Relaxed structures from a DFT study of interstitial Hf at the perfect screw dislocation in Si (Fd-3m)

They can include metastable forms and reference structures, such as a clean host or a free molecule. Learned potentials proposed many of the starting structures, and made any amorphous part.

The defect in the dipole's cell (HfSi576, charge +1, net moment 1 μB), relaxed in r2SCAN:
577
Lattice="20.3435 -18.8596 1.9249 19.8426 18.8596 -1.9245 0 0 15.3992" pbc="T T T"
Si 28.889 9.819 -0.956
Si 13.285 8.964 -0.69
Si 26.654 9.081 -0.732
Si 13.279 6.609 -0.625
Si 15.504 9.771 -0.552
Si 24.411 13.011 -0.576
Si 17.763 5.878 -0.46
Si 24.435 5.929 -0.528
Si 19.973 9.041 -0.492
Si 22.194 9.846 -0.535
Si 15.505 12.128 -0.522
Si 22.188 12.204 -0.483
Si 19.981 6.684 -0.45
Si 17.723 12.933 -0.443
Si 17.791 3.524 -0.32
Si 17.703 15.287 -0.309
Si 19.913 16.105 -0.288
Si 13.57 -0.451 0.049
Si 15.735 0.365 -0.029
Si 39.077 0.39 0.002
Si 19.85 18.456 -0.042
Si 5.597 0.44 0.082
Si 28.775 0.539 0.302
Si 24.634 -3.511 0.4
Si 13.503 -2.81 0.36
Si 5.486 2.784 0.359
Si 34.535 3.479 0.391
Si 26.854 -2.704 0.547
Si 32.317 2.66 0.515
Si 11.319 -3.7 0.644
Si 7.718 3.505 0.609
Si 11.306 -6.019 0.719
Si 7.71 5.879 0.705
Si 29.147 -6.689 0.845
Si 30.013 6.676 0.843
Si 30.021 9.035 0.919
Si 9.054 -6.682 1.044
Si 9.926 9.007 0.974
Si 9.926 6.644 1.052
Si 31.378 -5.963 1.185
Si 27.754 3.682 1.227
Si 27.763 6.004 1.164
Si 12.163 9.743 1.2
Si 25.541 9.861 1.236
Si 31.388 -3.613 1.286
Si 14.41 5.844 1.347
Si 25.542 12.222 1.3
Si 6.762 -2.665 1.379
Si 12.205 2.678 1.351
Si 16.632 6.645 1.441
Si 23.32 6.711 1.406
Si 16.626 9.002 1.391
Si 23.317 9.068 1.374
Si 18.847 9.806 1.434
Si 14.384 12.902 1.396
Si 4.543 -3.486 1.5
Si 33.597 -2.813 1.531
Si 25.569 2.793 1.53
Si 14.426 3.486 1.494
Si 21.101 5.907 1.484
Si 18.839 12.161 1.477
Si 21.056 12.967 1.467
Si 10.286 -0.549 1.603
Si 18.913 2.738 1.64
Si 21.123 3.551 1.617
Si 21.027 15.321 1.609
Si 33.566 -0.462 1.806
Si 23.336 -0.381 1.926
Si 2.198 0.416 1.909
Si 12.406 0.354 1.884
Si 18.977 0.388 1.911
Si 25.505 0.434 1.859
Si 35.762 0.364 1.913
Si 16.774 -0.43 1.958
Si 6.675 -0.34 2.029
Si 19.166 -16.119 2.178
Si 21.375 -15.304 2.201
Si 21.274 -3.54 2.211
Si 16.83 -2.783 2.187
Si 21.35 -12.949 2.333
Si 19.086 -6.699 2.339
Si 21.305 -5.893 2.35
Si 14.618 -3.587 2.291
Si 23.484 -2.723 2.259
Si 35.673 2.708 2.26
Si 4.362 3.573 2.285
Si 16.886 -12.215 2.373
Si 23.568 -12.149 2.408
Si 16.876 -9.857 2.424
Si 23.564 -9.792 2.441
Si 19.097 -9.055 2.381
Si 14.631 -5.941 2.421
Si 14.663 -13.018 2.464
Si 25.786 -6.635 2.514
Si 10.154 -2.772 2.512
Si 31.157 3.496 2.548
Si 12.413 -9.086 2.622
Si 25.784 -8.989 2.578
Si 12.416 -6.738 2.63
Si 28.033 -3.509 2.581
Si 28.024 -5.875 2.702
Si 8.813 2.865 2.656
Si 31.154 5.86 2.692
Si 28.793 0.568 2.796
Si 8.71 0.56 2.933
Si 28.892 9.832 2.899
Si 7.934 -5.865 3.036
Si 11.059 5.845 3.046
Si 32.518 -6.77 3.119
Si 28.914 2.875 3.067
Si 26.654 6.734 3.14
Si 26.659 9.086 3.136
Si 7.946 -3.496 3.155
Si 30.263 -2.842 3.186
Si 11.062 3.479 3.185
Si 13.285 6.626 3.235
Si 13.281 8.986 3.172
Si 24.438 5.934 3.326
Si 15.505 9.776 3.303
Si 22.192 9.838 3.315
Si 15.501 12.132 3.333
Si 24.409 12.999 3.267
Si 34.718 -3.603 3.448
Si 17.757 5.87 3.39
Si 19.976 6.677 3.4
Si 19.971 9.033 3.357
Si 22.187 12.195 3.365
Si 17.719 12.938 3.412
Si 3.394 -2.719 3.485
Si 15.565 2.699 3.477
Si 17.78 3.514 3.528
Si 24.454 3.579 3.453
Si 17.692 15.293 3.547
Si 36.927 -2.788 3.559
Si 22.243 2.77 3.561
Si 19.904 16.107 3.569
Si 26.774 -0.336 3.738
Si 3.24 -0.379 3.824
Si 36.891 -0.435 3.801
Si 15.604 0.357 3.834
Si 22.283 0.42 3.832
Si 32.555 0.381 3.8
Si 39.092 0.386 3.846
Si 19.836 18.457 3.839
Si 30.466 -0.604 3.921
Si 13.38 -0.458 3.933
Si 20.096 -0.401 3.859
Si 5.406 0.435 3.901
Si 22.495 -16.094 4.102
Si 18.043 -15.338 4.137
Si 17.949 -3.568 4.127
Si 20.159 -2.752 4.106
Si 24.634 -3.488 4.242
Si 13.49 -2.802 4.21
Si 5.472 2.793 4.211
Si 34.537 3.498 4.243
Si 18.013 -12.983 4.276
Si 24.687 -12.933 4.336
Si 20.232 -12.176 4.267
Si 20.221 -9.82 4.308
Si 15.755 -6.723 4.333
Si 22.436 -6.658 4.299
Si 17.972 -5.922 4.257
Si 13.542 -12.235 4.434
Si 15.759 -9.079 4.364
Si 22.444 -9.017 4.35
Si 24.658 -5.851 4.393
Si 26.854 -2.665 4.357
Si 32.319 2.695 4.369
Si 26.91 -12.154 4.507
Si 13.54 -9.882 4.5
Si 26.908 -9.799 4.52
Si 11.258 -3.524 4.459
Si 7.658 3.682 4.496
Si 11.265 -5.897 4.555
Si 7.669 6.001 4.57
Si 29.143 -6.693 4.692
Si 30.02 6.661 4.683
Si 29.138 -9.051 4.766
Si 9.927 9.02 4.823
Si 30.022 9.023 4.763
Si 9.051 -6.665 4.902
Si 9.921 6.662 4.897
Si 31.393 -6.028 5.02
Si 27.794 5.919 5.014
Si 31.412 -3.705 5.107
Si 27.799 3.56 5.078
Si 12.156 9.765 5.071
Si 25.533 9.869 5.09
Si 6.772 -2.696 5.2
Si 12.215 2.647 5.229
Si 14.411 5.828 5.198
Si 16.628 8.998 5.241
Si 23.314 9.065 5.225
Si 25.532 12.223 5.156
Si 4.551 -3.504 5.34
Si 14.434 3.467 5.349
Si 21.099 5.907 5.333
Si 16.632 6.639 5.293
Si 23.317 6.708 5.258
Si 18.85 9.804 5.283
Si 18.845 12.161 5.324
Si 14.38 12.91 5.254
Si 21.065 12.971 5.315
Si 33.592 -2.817 5.372
Si 25.583 2.791 5.376
Si 8.691 0.53 5.453
Si 18.909 2.737 5.486
Si 21.12 3.552 5.465
Si 21.04 15.327 5.453
Si 33.65 -0.461 5.662
Si 6.572 -0.373 5.733
Si 18.973 0.386 5.736
Si 25.671 0.446 5.671
Si 16.782 -0.433 5.761
Si 23.45 -0.367 5.76
Si 2.199 0.415 5.811
Si 35.817 0.368 5.775
Si 12.3 0.322 5.88
Si 19.168 -16.123 6.027
Si 21.379 -15.313 6.049
Si 16.825 -2.783 6.028
Si 14.615 -3.591 6.136
Si 21.287 -3.528 6.063
Si 23.501 -2.71 6.111
Si 35.674 2.709 6.107
Si 4.359 3.573 6.141
Si 21.354 -12.957 6.181
Si 16.889 -12.205 6.224
Si 19.101 -9.047 6.233
Si 19.092 -6.691 6.192
Si 21.312 -5.884 6.201
Si 14.668 -13.005 6.322
Si 23.573 -12.155 6.258
Si 16.88 -9.849 6.275
Si 23.563 -9.799 6.29
Si 14.632 -5.945 6.261
Si 30.3 -0.568 6.348
Si 12.409 -9.083 6.443
Si 25.79 -9.019 6.421
Si 12.408 -6.727 6.431
Si 25.778 -6.657 6.356
Si 27.979 -3.509 6.404
Si 8.822 2.753 6.362
Si 31.15 3.499 6.409
Si 28.003 -5.875 6.541
Si 10.164 -2.883 6.505
Si 31.147 5.866 6.548
Si 28.89 9.816 6.743
Si 10.266 -0.578 6.784
Si 7.917 -5.862 6.894
Si 30.212 -2.854 6.928
Si 11.042 5.843 6.887
Si 32.505 -6.738 6.996
Si 7.916 -3.497 7.034
Si 28.932 2.817 6.981
Si 11.03 3.475 7.007
Si 26.657 6.718 6.964
Si 13.284 8.963 7.012
Si 26.658 9.069 6.97
Si 13.279 6.607 7.076
Si 15.503 9.771 7.149
Si 24.413 13.009 7.126
Si 17.765 5.876 7.241
Si 24.44 5.925 7.171
Si 19.975 9.038 7.209
Si 22.197 9.843 7.166
Si 15.505 12.13 7.18
Si 22.191 12.202 7.217
Si 34.703 -3.594 7.296
Si 3.415 -2.72 7.327
Si 15.583 2.704 7.335
Si 24.456 3.569 7.3
Si 19.983 6.682 7.252
Si 17.723 12.932 7.257
Si 36.914 -2.784 7.42
Si 22.242 2.767 7.405
Si 17.793 3.522 7.382
Si 17.701 15.287 7.39
Si 19.912 16.105 7.41
Si 32.386 0.389 7.525
Si 22.296 0.415 7.647
Si 28.823 0.579 7.645
Si 13.571 -0.452 7.75
Si 3.375 -0.377 7.682
Si 20.087 -0.401 7.693
Si 26.699 -0.351 7.697
Si 36.864 -0.434 7.683
Si 15.736 0.363 7.673
Si 39.058 0.39 7.714
Si 19.852 18.457 7.655
Si 5.599 0.44 7.782
Si 22.49 -16.091 7.963
Si 18.043 -15.335 7.985
Si 17.944 -3.561 7.974
Si 20.156 -2.751 7.953
Si 18.014 -12.981 8.124
Si 20.233 -12.177 8.113
Si 22.435 -6.662 8.149
Si 17.967 -5.917 8.107
Si 24.635 -3.502 8.095
Si 13.504 -2.811 8.06
Si 5.487 2.785 8.059
Si 34.526 3.491 8.087
Si 24.689 -12.931 8.195
Si 20.223 -9.822 8.156
Si 15.755 -9.075 8.215
Si 22.443 -9.019 8.198
Si 15.747 -6.719 8.184
Si 24.657 -5.861 8.24
Si 26.852 -2.678 8.229
Si 32.299 2.684 8.226
Si 13.533 -12.216 8.285
Si 13.527 -9.855 8.347
Si 11.319 -3.701 8.344
Si 7.719 3.507 8.308
Si 26.904 -12.133 8.405
Si 26.904 -9.782 8.397
Si 11.306 -6.02 8.418
Si 7.71 5.882 8.404
Si 29.122 -6.677 8.538
Si 30.015 6.67 8.541
Si 29.141 -9.042 8.618
Si 30.021 9.03 8.619
Si 9.055 -6.685 8.743
Si 9.923 9.013 8.671
Si 9.925 6.649 8.751
Si 31.344 -5.934 8.872
Si 27.772 3.636 8.921
Si 27.774 5.97 8.868
Si 12.156 9.761 8.888
Si 25.546 9.851 8.939
Si 31.342 -3.554 9.003
Si 14.412 5.841 9.046
Si 25.545 12.215 9.001
Si 6.764 -2.665 9.078
Si 12.205 2.677 9.05
Si 16.633 6.645 9.14
Si 23.325 6.706 9.107
Si 16.627 9.002 9.089
Si 23.319 9.064 9.074
Si 18.848 9.805 9.132
Si 14.378 12.916 9.088
Si 4.546 -3.488 9.2
Si 33.579 -2.803 9.23
Si 25.576 2.788 9.23
Si 14.426 3.484 9.193
Si 21.105 5.903 9.184
Si 18.841 12.16 9.175
Si 21.058 12.967 9.165
Hf 30.554 -0.685 9.256
Si 10.287 -0.55 9.304
Si 18.918 2.736 9.34
Si 21.13 3.547 9.317
Si 21.03 15.321 9.305
Si 33.498 -0.443 9.484
Si 23.374 -0.378 9.621
Si 2.199 0.417 9.607
Si 12.406 0.353 9.584
Si 18.988 0.386 9.608
Si 25.556 0.434 9.565
Si 35.722 0.385 9.624
Si 16.782 -0.431 9.657
Si 6.679 -0.34 9.728
Si 19.158 -16.119 9.88
Si 21.37 -15.305 9.902
Si 21.279 -3.537 9.912
Si 16.832 -2.783 9.887
Si 21.347 -12.951 10.032
Si 19.088 -6.697 10.038
Si 21.307 -5.892 10.05
Si 14.619 -3.588 9.991
Si 23.491 -2.722 9.96
Si 35.653 2.727 9.966
Si 4.363 3.574 9.985
Si 16.885 -12.212 10.073
Si 23.565 -12.15 10.108
Si 16.876 -9.855 10.123
Si 23.561 -9.793 10.14
Si 19.098 -9.053 10.081
Si 14.631 -5.942 10.12
Si 14.66 -13.008 10.164
Si 25.775 -6.636 10.213
Si 10.154 -2.773 10.212
Si 12.413 -9.089 10.322
Si 25.78 -8.99 10.278
Si 12.416 -6.74 10.33
Si 28.003 -3.503 10.267
Si 31.132 3.49 10.266
Si 28.009 -5.873 10.405
Si 8.815 2.867 10.355
Si 31.146 5.856 10.397
Si 8.712 0.561 10.632
Si 28.892 9.828 10.599
Si 7.935 -5.867 10.736
Si 11.059 5.847 10.743
Si 32.505 -6.742 10.809
Si 28.898 2.834 10.797
Si 26.665 6.71 10.846
Si 26.664 9.069 10.838
Si 7.946 -3.498 10.855
Si 28.771 0.517 10.86
Si 11.062 3.481 10.883
Si 13.284 6.631 10.927
Si 13.279 8.993 10.86
Si 30.181 -2.786 10.961
Si 24.442 5.929 11.028
Si 15.504 9.781 10.996
Si 22.192 9.838 11.013
Si 15.499 12.139 11.026
Si 24.409 12.999 10.965
Si 17.758 5.869 11.088
Si 19.977 6.677 11.097
Si 19.971 9.033 11.056
Si 22.188 12.195 11.064
Si 17.719 12.94 11.105
Si 34.71 -3.586 11.155
Si 3.397 -2.719 11.182
Si 15.566 2.698 11.175
Si 17.782 3.513 11.226
Si 24.461 3.575 11.154
Si 17.697 15.295 11.24
Si 36.925 -2.782 11.252
Si 22.249 2.767 11.262
Si 19.908 16.108 11.262
Si 3.245 -0.379 11.519
Si 26.717 -0.377 11.51
Si 36.883 -0.431 11.495
Si 15.606 0.356 11.531
Si 22.301 0.417 11.527
Si 39.09 0.39 11.535
Si 19.842 18.458 11.527
Si 13.381 -0.459 11.632
Si 20.108 -0.401 11.556
Si 5.41 0.436 11.598
Si 32.451 0.39 11.563
Si 22.496 -16.093 11.8
Si 18.035 -15.34 11.839
Si 17.951 -3.568 11.827
Si 20.162 -2.753 11.806
Si 24.627 -3.502 11.949
Si 13.49 -2.803 11.909
Si 5.474 2.794 11.909
Si 18.007 -12.983 11.977
Si 24.687 -12.932 12.035
Si 20.228 -12.179 11.967
Si 20.218 -9.823 12.008
Si 15.754 -6.724 12.032
Si 22.43 -6.664 12.001
Si 17.973 -5.922 11.957
Si 34.523 3.5 11.956
Si 13.537 -12.238 12.137
Si 15.757 -9.081 12.064
Si 22.44 -9.021 12.051
Si 24.652 -5.861 12.098
Si 26.851 -2.697 12.086
Si 32.295 2.713 12.092
Si 26.91 -12.152 12.207
Si 13.537 -9.885 12.201
Si 26.908 -9.798 12.219
Si 11.258 -3.525 12.159
Si 30.346 -0.487 12.155
Si 7.659 3.683 12.194
Si 11.265 -5.9 12.255
Si 7.67 6.002 12.269
Si 29.14 -6.688 12.393
Si 30.013 6.655 12.391
Si 29.138 -9.047 12.465
Si 9.929 9.021 12.521
Si 30.019 9.019 12.465
Si 9.051 -6.668 12.601
Si 9.923 6.663 12.595
Si 31.39 -6.015 12.713
Si 27.794 5.898 12.736
Si 31.412 -3.688 12.82
Si 27.801 3.529 12.822
Si 12.161 9.766 12.76
Si 25.532 9.87 12.784
Si 6.772 -2.696 12.899
Si 12.215 2.648 12.928
Si 14.409 5.833 12.893
Si 16.626 9.001 12.936
Si 23.313 9.066 12.924
Si 25.531 12.224 12.852
Si 14.384 12.912 12.948
Si 4.551 -3.504 13.038
Si 14.434 3.47 13.046
Si 21.098 5.907 13.032
Si 16.631 6.642 12.989
Si 23.316 6.709 12.956
Si 18.849 9.806 12.98
Si 18.843 12.163 13.021
Si 21.063 12.972 13.012
Si 33.597 -2.807 13.084
Si 25.577 2.783 13.086
Si 8.691 0.531 13.153
Si 18.909 2.738 13.185
Si 21.12 3.552 13.162
Si 21.039 15.328 13.151
Si 33.663 -0.453 13.376
Si 6.572 -0.373 13.433
Si 18.973 0.386 13.43
Si 25.638 0.437 13.413
Si 16.782 -0.433 13.458
Si 23.428 -0.375 13.482
Si 2.204 0.416 13.503
Si 35.829 0.369 13.466
Si 12.301 0.323 13.577
Si 19.167 -16.121 13.725
Si 21.38 -15.313 13.747
Si 16.825 -2.783 13.727
Si 14.614 -3.592 13.835
Si 21.284 -3.533 13.765
Si 23.498 -2.718 13.819
Si 35.68 2.709 13.807
Si 4.36 3.572 13.84
Si 21.354 -12.957 13.88
Si 16.885 -12.207 13.926
Si 19.098 -9.049 13.934
Si 19.089 -6.694 13.893
Si 21.308 -5.889 13.903
Si 14.662 -13.004 14.026
Si 23.573 -12.157 13.958
Si 16.877 -9.851 13.976
Si 23.563 -9.802 13.99
Si 14.631 -5.947 13.961
Si 12.406 -9.086 14.145
Si 25.79 -9.023 14.123
Si 12.408 -6.729 14.132
Si 25.78 -6.663 14.06
Si 28.003 -3.527 14.128
Si 8.822 2.753 14.062
Si 31.122 3.484 14.139
Si 10.163 -2.882 14.205
Si 28.008 -5.888 14.254
Si 31.136 5.855 14.255
Si 10.267 -0.577 14.482
Si 7.917 -5.862 14.593
Si 30.442 -0.642 14.578
Si 11.043 5.844 14.586
Si 32.511 -6.742 14.69
Si 7.915 -3.497 14.733
Si 30.253 -2.949 14.691
Si 11.03 3.476 14.705
Si 26.647 6.734 14.66
Si 28.914 2.75 14.753
Si 34.72 -3.594 15.004
Si 3.413 -2.719 15.024
Si 15.581 2.707 15.033
Si 24.448 3.574 15.001
Si 36.928 -2.784 15.111
Si 22.236 2.768 15.106
Si 32.466 0.333 15.303
Si 3.372 -0.376 15.38
Si 20.068 -0.402 15.395
Si 26.66 -0.382 15.424
Si 36.893 -0.435 15.372
Si 22.268 0.416 15.353
Si 22.492 -16.091 15.66
Si 18.047 -15.334 15.684
Si 17.94 -3.564 15.674
Si 20.151 -2.753 15.652
Si 18.015 -12.981 15.824
Si 20.233 -12.178 15.813
Si 22.433 -6.666 15.85
Si 17.963 -5.92 15.807
Si 24.69 -12.933 15.895
Si 20.222 -9.823 15.856
Si 15.751 -9.079 15.916
Si 22.443 -9.021 15.899
Si 15.744 -6.722 15.884
Si 24.656 -5.868 15.943
Si 13.525 -12.225 15.99
Si 13.523 -9.861 16.049
Si 26.905 -12.135 16.105
Si 26.906 -9.786 16.097
Si 29.143 -9.049 16.32
